Computed values

[hybrid DFT (HSE06)] La2O12Re4Sr (R3, No. 146) (remark: the magnetic order is undecided): maximum local magnetic moment = 0.86 μB, saturation magnetisation μ_0M_s = 0.00 T